[PBEsol] rhombohedral Ti3Mo3Al2 (space group R32, no. 155), (10-10) surface, 10.2 Å film: work function φ = 4.03 eV
[HSE06] orthorhombic Nb5Ru6Pt (space group Immm, no. 71), (001) surface, 12.7 Å film: work function φ = 4.57 eV
[vdW-DF3-opt1] hexagonal WMo3Ru4 (space group P-6m2, no. 187), (11-20) surface, 6.9 Å film: work function φ = 4.40 eV
[r2SCAN] tetragonal LaCuNiGe2 (space group I-4m2, no. 119), (100) surface, 6.3 Å film: work function φ = 3.85 eV